Calculated properties

Formula  Space group  Case  Functional  Result
Y6CuSe3S2(010) surface  C2/m, #12  5.9 Å film  r2SCAN  work function 2.68 eV
YFe2BSi(100) surface  I4mm, #107  7.4 Å film  HISS  calculated bandgap energy 0.00 eV